We ran AM05 on a neutral Al-on-Au antisite in HfAuAl [F-43m] (48-atom cell) (remark: doubtful: the moment doesn't fit the electron count, so bands are partly filled on this k-mesh) and found that its total spin magnetic moment of the cell is 0.530 μB and its largest single-site spin moment (m_max) is 0.030 μB. We ran DFT (r2SCAN) on a neutral Pt vacancy in PtAuBi6 [C2/m] (32-atom cell) and found that its electronic density of states near the Fermi level (within about 0.4 eV) is 0.458 states/eV per atom. When LaAu4Ag2 [I4/mmm] is calculated with SevenNet-0 (machine-learned potential), the bulk modulus is 98 GPa. We ran hybrid DFT (HSE06) on WTa2HfC4 [P2/m] and found that its calculated band gap is 0.00 eV. We ran DFT (LDA) on a (110)-oriented GaNaO2 surface [I-42d] (5.5 Å thin film) and found that its valence band maximum below the vacuum level is 5.75 eV. When FeLiSi2O6 pyroxene [C2/c] is calculated with PBEsol+DMFT (remark: not the ground state), the calculated band gap is 4.90 eV. When Cu2MgO4 [Imma] is calculated with HISS, the largest single-site spin moment (m_max) is 0.831 μB. We ran PET-MAD-S 1.6 (machine-learned potential) on Nb12CuPb3 [Fm-3] and found that its E_f is 0.05 eV/atom. When a (100)-oriented InMg2NaSe4 surface [I-42m] (6.2 Å thin film) is calculated with hybrid DFT (HSE06), the calculated band gap is 2.27 eV. When a neutral Se interstitial (Se_{i}) in Y4TeSe2 [R-3m] (28-site supercell) is calculated with DFT (r2SCAN), the electronic density of states near the Fermi level (within about 0.4 eV) is 0.464 states/eV per atom. We ran hybrid DFT (HSE06) on a (0001) film of Au3Sb2 (about 8 Å thick, with Ni for the outermost Au) and found that its calculated band gap is 0.00 eV. When a (001)-oriented Ag7Au3 surface [C2/m] (14.3 Å thin film) is calculated with PET-OMAD-S (machine-learned potential), the surface energy σ is 1.27 J/m2. When a Cl atom occupying a S lattice site (ClS) in TlHg2LiS4 [I-42m] (substitution level 1/16) is calculated with DFT (r2SCAN), the cell parameter a is 5.868 Å, the lattice parameter c is 11.74 Å, the avg. dopant–NN distance (4 neighbors) is 2.767 Å and the relative change in mean atomic volume is 1.526 %. When GaZnBa [P63/mmc] is calculated with vdW-DF3-opt1, the electronic density of states near the Fermi level (within about 0.4 eV) is 0.849 states/eV per atom. When a (001)-oriented film of PtIr (thickness ~8 Å, Co replacing the outermost Ir atoms) is calculated with DFT-PBEsol, the nearest-neighbor distance averaged over all atoms is 2.598 Å, the distance between the outermost atomic planes is 5.631 Å and the nearest-neighbor distance between a substituted site and the rest of the film is 2.571 Å. We ran DFT-PBEsol on a neutral vacancy on the C sublattice (VC) in GaAuCr4C2 [P-6m2] (32-site supercell) and found that its electronic density of states near the Fermi level (within about 0.4 eV) is 0.852 states/eV per atom.